## TiCrC2(11-20) slab (#166), film thickness 4.4 Å
PBE results
remark: doubtful: it includes the strain energy of another functional's geometry
surface energy: 2.96 J/m²

## KYF4 (R-3m), (11-20) surface, 7.9 Å film
rev-vdW-DF2 results
ionization energy: 7.84 eV